{"compound": "clean C54-TiSi2(001)", "system": "reaction C4H12NSi* + H2O → C4H13NSi + OH* at a full inhibitor layer of bis(dimethylamino)dimethylsilane (bound by SiMe2(NMe2)2 → SiC4H12N* + C2H6N*; 1.3 per nm²), A = 1.57 nm² per cell", "method": "r2SCAN+rVV10", "remark": "the slab has a lower form", "H–Si separation at the saddle point for the bond that forms [Å]": 1.78, "dTS(O–H) of the bond cleaved in the reaction [Å]": 1.25, "Si-Si separation in the transition state, bond broken in the reaction [Å]": 2.88, "dTS(Si–Ti) of the bond cleaved in the reaction [Å]": 3.33, "dTS(N–Ti) of the bond cleaved in the reaction [Å]": 2.30, "lower bound on the imaginary frequency of the transition state [cm⁻¹]": 1142}
{"compound": "clean Mo(110)", "system": "reaction C3H9Si* + H2 → C3H10Si + H* at a full inhibitor layer of (diethylamino)trimethylsilane (bound by SiMe3(NEt2) → C4H10N* + SiC3H9*; 1.3 per nm²), A = 1.54 nm² per cell", "method": "r2SCAN+rVV10", "remark": "the saddle may be that of another motion", "H–Si separation at the saddle point for the bond that forms [Å]": 3.06, "H-H separation in the transition state, bond broken in the reaction [Å]": 0.76, "smallest of the 3 scissile silicon–molybdenum bond distances at the transition state [Å]": 2.65, "longest silicon–molybdenum distance in the transition state among the 3 such bonds broken in the reaction [Å]": 2.78, "shorter of the two scissile carbon–molybdenum bond distances at the transition state [Å]": 2.67, "longer of the two scissile C–Mo bond lengths in the TS geometry [Å]": 2.69}